First-principles data

Crystal & Space group & System & Method & Result \\
\hline
PtPS & P213 & (001) surface, 5.8 Å film & GGA-PBEsol & electronic DOS in a window of about ±0.2 eV centered on the Fermi energy 0.380 states/eV per atom \\
tetragonal InGa$_2$As$_2$Sb & I$\bar{4}$m2, #119 & - & GGA-PBEsol & calculated E$_{gap}$ 0.00 eV \\